AgFeRh₄AlGa (I4̄m2, No. 119) was studied in MS1 (remark: doubtful: it includes the strain energy of another functional's geometry), where its formation energy referenced to the P4/mmm phases of AgFeRh₄Al₂ and AgFeRh₄Ga₂ equals -1.184 meV per atom.